DFT (r2SCAN) run on PtGe3SSe3 (Cm) (remark: doubtful: it relaxed to a cell whose proportions differ from the given one's by over 8%) finished: bulk elastic modulus = 18 GPa
DFT (r2SCAN) run on MnIrCoPb (F-43m), in the MnIrCoGe lattice finished: Debye temperature Θ_D from the average sound velocity = 337.0 K
DFT (PBEsol) run on B5Al2Sb7 (I-4m2) finished: electronic density of states near the Fermi level (within about 0.4 eV) = 0.080 states/eV per atom
WC run on RbFeF6 (R-3m), spin spiral with a rotation angle of 120° finished: magnetic moment per atom = 0.00 μB/atom
rVV10 run on InSbS3 (P3m1) finished: mean atomic volume = 24.4 Å3/atom
hybrid DFT (HSE06) run on InB2N2P (P3m1) finished: electronic density of states near the Fermi level (within about 0.4 eV) = 0.029 states/eV per atom
rev-vdW-DF2 run on Zr2IClBr4 (Cm), ordered, space group Cm, 33% unlike pairs (remark: doubtful: it relaxed to a cell whose proportions differ from the given one's by over 8%) finished: E − E(Amm2 ordering) = 2.297 meV per atom
DFT (r2SCAN) run on Ce2CuRuSi2 (P-4m2), +1.5% (001) biaxial strain, out-of-plane dimension fixed finished: electronic density of states near the Fermi level (within about 0.2 eV) = 1.407 states/eV per atom, near-E_F spin polarization = 60.69 %, largest local spin magnetic moment μ_spin = 0.960 μ_B
GLLB-SC run on CaSnO3 (R-3), +1.5% shear strain between [0001] and [1-100] finished: calculated direct band gap = 6.176 eV
AM05 run on Pt4Ag3Sn (I4/mmm), +1.2% biaxial strain in the (110) plane (remark: doubtful: the k-mesh, or the interpolation on it, may be too coarse) finished: electronic density of states near the Fermi level (within about 0.2 eV) = 0.362 states/eV per atom
DFT (PBEsol) run on beta-Li3N (P63/mmc), +3% shear strain between [11-20] and [1-100] finished: orientationally averaged effective hole mass (harmonic average) = 1.075 m0, E_strain = 0.967 meV per atom, shear stress σ_s = 1.211 GPa
PBEsol+DMFT run on VC (Cmcm) finished: largest screened d-shell local moment in the paramagnetic phase = 0.081 μ_B, maximum equal-time d-shell moment = 1.751 μ_B, mass enhancement factor = 1.171
DFT (PBEsol) run on Fe4Ag3Pt2 (Imm2), in the Fe4Ni3Pt2 lattice finished: electronic density of states near the Fermi level (within about 0.2 eV) = 0.778 states/eV per atom, near-E_F spin polarization = -25.10 %, largest local spin magnetic moment μ_spin = 2.384 μ_B
optPBE-vdW run on Ge3N (Cmmm) finished: ΔH_f = 0.47 eV per atom
SCAN run on HfW4Si3C8 (P3m1) (remark: doubtful: it includes the strain energy of another functional's geometry) finished: ΔH_f = 0.32 eV per atom
DFT (PBEsol) run on MgGd2FeO6 (C2/m), under 6 GPa pressure finished: calculated bandgap energy = 0.00 eV